Q: What does PET-OMat-S (machine-learned potential) give for Na2BrCl (space group P4/mmm)?
A: The alloy formation enthalpy from the Fm-3m parent compounds NaCl and NaBr is 11.08 meV/atom.

Task: estimate the WC result for Na4BrCl3 (space group Pm-3m) (remark: doubtful: it includes the strain energy of another functional's geometry).
Answer: alloy formation enthalpy from the Fm-3m parent compounds NaCl and NaBr 9.297 meV/atom